DFT results

We ran DFT-r2SCAN on Rh7Tl (Fm-3m) and found that its density of states within about 0.2 eV of the Fermi level is 1.080 states/eV per atom.